Compound, Symmetry, Case, Theory, Remark, Surface energy γ [J/m²]
W2IrRh, P4/mmm, "(110) surface, 5.8 Å film", DFT-HSE06, doubtful: it includes the strain energy of another functional's geometry, 3.74
ZrAuIn, F-43m, "(110) surface, 11.3 Å film", optB88-vdW, doubtful: it includes the strain energy of another functional's geometry, 1.80
trigonal Cu2 Rh1, P-3m1, "(0001)-oriented surface, film thickness 12.5 Å", HSE12s, doubtful: it includes the strain energy of another functional's geometry, 1.38
cubic Mo1 Zn3, Pm-3m, "(111)-oriented surface, film thickness 6.6 Å", DFT-HSE06, doubtful: it includes the strain energy of another functional's geometry, 2.12